Formula  Symmetry  Method  Result
GaNiTe<sub>2</sub>  C2/m  r2SCAN+rVV10  crystal density 6.48 g/cm3; energy relative to the most stable decomposition products 66 meV atom⁻¹; atomisation energy per atom 3.51 eV/atom; Fermi-level density of states 0.45 per eV per atom
BCoTi<sub>3</sub>  Pm-3m  r2SCAN  maximum magnetic moment on an individual atom 2.05 Bohr magnetons; magnetisation μ<sub>0M</sub> 0.29 T; magnitude of the spin polarisation of the Fermi-level density of states 7 %; E(lowest non-FM order) − E(FM) 47 meV per magnetic atom
GeHfMn  P-62m  r2SCAN  shear modulus μ 83 GPa; elastic modulus (E) 203 GPa
La<sub>6</sub>NV  I4mm  r2SCAN  maximum magnetic moment on an individual atom 1.35 Bohr magnetons; magnetisation μ<sub>0M</sub> 0.00 T; magnitude of the spin polarisation of the Fermi-level density of states 0.00 %; E(lowest non-FM order) − E(FM) -115 meV per magnetic atom